Calculated properties

formula, symmetry, functional, result
fluorite-type cobalt disilicide, -, LDA, density of states at the Fermi level 0.353 states/eV per atom; mean Fermi speed 7.409 10⁵ m/s
orthorhombic Nb1 O4 Ti1, Cmmm, optB88-vdW, density of states at the Fermi level 0.644 states/eV per atom